With DFT (r2SCAN), we obtain for Nb3GaB4 (space group R-3m) a volume of 11.3 Å³/atom.